Computed values

the GaN(10-10) surface carrying 4.1 adsorbed chlorine atoms per nm², with no adsorbates beforehand (0.99 nm² cell) was studied in r2SCAN+rVV10 (remark: from a provisional projection), where its mean Cl-N ICOHP for added chlorine bonded to 1 N equals -6.79 eV and its ⟨ICOBI⟩(Cl–N), added Cl, CN_N = 1 equals 0.96.